{"compound": "TiSi2O6 in non-crystalline form", "system": "reaction Si-O + NH3 → Si-NH2 + H-O of one molecule with one Si-O bond, at one 1.6 Å bond picked as typical, with the attacked Si bonded to 4 O, and the leaving O to 1 Si and 2 Ti at angles of 100° and 151° to the bond, at the transition state", "method": "r2SCAN+rVV10", "remark": "a learned potential made the glass; other bonds change too; the attacked bond doesn't fully break", "imaginary frequency (rest of the glass fixed) [cm-1]": 1241, "distance between the attacked Si and the leaving O [Å]": 1.84, "d(Si–N) between the attacked atom and the N from the molecule [Å]": 1.86, "N–H distance (N from the molecule, H the transferred atom) [Å]": 1.25, "distance between the leaving O and the transferred H [Å]": 1.25}
{"compound": "amorphous SiOₓ with x = 1.5 (modelled as Si44O66)", "system": "reaction Si-Si + HCl → Si-Cl + H-Si of one molecule with one Si-Si bond, at one 2.3 Å bond picked for a low transition state, with the attacked Si bonded to 2 O and 2 Si, and the leaving Si to 3 O and 1 Si at angles of 107°, 108° and 116° to the bond, at the transition state", "method": "r2SCAN+rVV10", "remark": "the glass is a bond-switching model; other bonds change too", "imaginary frequency (rest of the glass fixed) [cm-1]": 769, "Si–Si distance between the attacked center and the leaving atom [Å]": 2.54, "d(Si–Cl) between the attacked atom and the Cl from the molecule [Å]": 2.85, "Cl–H distance (Cl from the molecule, H the transferred atom) [Å]": 1.74, "distance between the leaving Si and the transferred H [Å]": 1.77}
{"compound": "amorphous SiBCN network in which 8% of the atoms are hydrogen (simulation cell Si28B24N54C8H10)", "system": "reaction B-N + HBr → B-Br + H-N of one molecule with one B-N bond, at one 1.43 Å bond picked as typical, with the attacked B bonded to 2 N and 1 C, and the leaving N to 2 B and 1 Si at angles of 107° and 120° to the bond, at the transition state", "method": "r2SCAN+rVV10", "remark": "the glass is a bond-switching model; the highest of 2 saddles; the attacked bond doesn't fully break", "imaginary frequency (rest of the glass fixed) [cm-1]": 100, "distance between the attacked B and the leaving N [Å]": 1.47, "d(B–Br) between the attacked atom and the Br from the molecule [Å]": 3.08, "Br–H distance (Br from the molecule, H the transferred atom) [Å]": 1.54, "distance between the leaving N and the transferred H [Å]": 1.71}